Calculated properties

SiP in Cmc21 | HSE06 hybrid DFT | magnetic moment 0.00 μB/atom
Nb₁₅CrC₁₆ (niobium chromium carbide) in Im3̄m, No. 229 | r2SCAN meta-GGA | shear modulus 204 GPa | Young's modulus 500 GPa
defect pyrochlore TlTaO₃ | HSE06 hybrid DFT | volume 15.2 Å³/atom
SrIrO₄ (strontium iridium oxide) in Pnma, No. 62 | r2SCAN meta-GGA | density 6.14 g/cm³ | energy above competing phases 65 meV/atom | cohesive energy 4.96 eV/atom
Nb₃Ir₂B₄ (niobium iridium boride) in Immm, No. 71, (101) slab | r2SCAN meta-GGA | work function 4.68 eV
Ta-W compound TaW₂ in I4/mmm, No. 139 | DFT (PBEsol) | density 18.72 g/cm³ | energy above competing phases -9 meV/atom | states at Fermi level 0.37 per eV per atom
Mo15N16 in Cm, (100) surface | r2SCAN meta-GGA | surface energy 2.33 J/m2
Hf-Os-Bi compound Hf₂OsBi in P4/mmm, No. 123 | r2SCAN meta-GGA | formation energy -0.25 eV/atom
DyVO4 in I41/a | r2SCAN meta-GGA | shear modulus 67 GPa | Young's modulus 175 GPa
Bi₁₂ZnGa₁₁O₄₈ (bismuth zinc gallium oxide) in Cmmm, No. 65 | HSE06 hybrid DFT | volume 11.7 Å³/atom
Ag₄GaTa₃O₁₂ (silver gallium tantalum oxide) in P2₁/m, No. 11 | r2SCAN meta-GGA | density 8.83 g/cm³ | energy above competing phases 64 meV/atom | cohesive energy 5.51 eV/atom | states at Fermi level 0.21 per eV per atom
α-arsenic tritelluride in C2/m, No. 12, (201) slab | r²SCAN+rVV10 | surface energy 0.22 J/m2
PbMg8Si7F48 in R-3, (0001) surface | r2SCAN meta-GGA | surface energy 0.77 J/m2
AcPdH₃ (actinium palladium hydride) in Pm3̄m, No. 221 | r2SCAN meta-GGA | magnetic moment 0.00 μB/atom
MnSbSiO₈ in C222₁, No. 20 | HSE06 hybrid DFT | calculated least direct gap 2.02 eV | calculated band gap with spin-orbit coupling 2.02 eV
MgPt3O6 in Cmmm | r2SCAN meta-GGA | density 10.46 g/cm³ | energy above competing phases -40 meV/atom | cohesive energy 4.71 eV/atom